gaseous Si(OMe)3(OAc) by PBE0-D3(BJ) => shortest Si-O distance, centre to ligand 1.618 angstrom, longest Si–O distance from central atom to ligand 2.914 angstrom, partial charge on the central Si from IAO population analysis 1.83 e, Bader charge of the central Si atom 3.27 e